Simulation summary

[EAM (force field)] Fe1 Pt2 (#139) (remark: without LO-TO splitting): highest zone-center phonon = 230 cm⁻¹
[PET-OMat-S (machine-learned potential)] γ-MoC (P-6m2), at 6 GPa (remark: without LO-TO splitting): highest zone-center phonon = 601 cm⁻¹
[DFT-PBEsol] GaYN2 (R3m) (remark: without LO-TO splitting): highest zone-center phonon = 644 cm⁻¹
[DFT (LDA)] Ge1 S1 Se1 Sn1 (#160) (remark: without LO-TO splitting): highest zone-center phonon = 213 cm⁻¹